First-principles data

methylated a-SiO₂ slab modeling SiOCH, bearing 2.8 Si-CH₃ groups and 1.4 OH groups per nm², trimethoxy(propyl)silane adsorbed, lateral cell area: 1.45 nm² by rev-vdW-DF2//r2SCAN+rVV10 (remark: not checked against measurements; one patch of a glass that a learned potential made; the slab may have a lower form) → molecular E_ads, negative for exothermic adsorption -0.93 eV